## low-density a-InGaZnO4 model with ρ = 5.53 g·cm⁻³, O atom (bonded to 3 In; 2.78 Å from the defect) at an O vacancy holding one H (charge -1; as H on metal; the missing O was bonded to 3 In and 1 Ga; nearest metals Ga at 1.9 Å, In at 2.6 Å, In at 2.7 Å, In at 3.1 Å and Ga at 3.2 Å)
LAK on r2SCAN geometries results
remark: such values missed their lab check; a learned potential made the glass; metals trap two of the electrons, and in HSE06 such forms are almost never as stable as charge +1; includes a lasting rearrangement of the glass
¹⁷O quadrupolar coupling constant C_Q: 4.21 MHz